Calculated properties

crystal	system	method	Δμ_⊥ per cell (initial surface → adsorbed products, outward positive) [e Å]
Si(110) surface with each topmost Si atom bonded to one H atom	etch step F2(g) → F (on the site's neighbour H) + F (on the site's own Si), with the surface's Si-H parted, which frees HF (the first reaction of F2 near the Si-Si back bond of (*Si)(*SiH)2SiH), 1.25 nm² cell	r2SCAN+rVV10	-0.35